Calculated properties

r2SCAN+rVV10 run on B1 Mg2 Ni6 (Fm-3m, cubic) finished: density = 6.85 g/cc, energy relative to competing phases = 9 meV/atom, cohesive energy = 4.59 eV per atom, total density of states (TDOS) at EF = 0.77 per eV per atom